Calculated properties

## CsAuBr4 (C2/c)
r2SCAN+rVV10 results
formation energy: -0.88 eV/atom